Simulation summary

rhombohedral AlB$_{3}$As$_{4}$ in No. 160 (at p = 20 GPa) was studied in GGA-PBEsol, where its average volume per atom equals 14 Å3/atom.